Calculations on P_{Si} in monocalcium silicate-walstromite (Wyckoff position 2i (0.27, 0.77, 0.98), at the chemical potential limit that most favours the defect) with r2SCAN with HSE06 band edges (remark: further charges may be stable) yield a formation energy (E_F = E_g/2) of 0.16 eV.
With PBE0, we obtain for the C_{O}–In_{Ga} pair in monoclinic gallia a (−1/0) defect level above the top of the valence band of 4.12 eV and a (−2/−1) defect level above the top of the valence band of 4.17 eV.
Calculations on C_{P} in monoclinic InAl₂P₃ in Cc, #9 (4a site, fractional coordinates 0.11, 0.42, 0.37, growth limit where the defect forms most readily) with r2SCAN with HSE06 band edges yield a formation energy (E_F = E_g/2) of 1.67 eV.
With DFT-HSE06, we obtain for Sb vacancy in In3AlSb4 in P-43m (remark: further charges may be stable) a (+1/+3) defect level above the top of the valence band of 0.07 eV, a (+1/+3) defect level below the bottom of the conduction band of 0.77 eV, a (−1/+1) defect level above the top of the valence band of 0.61 eV and a (−1/+1) defect level below the bottom of the conduction band of 0.23 eV.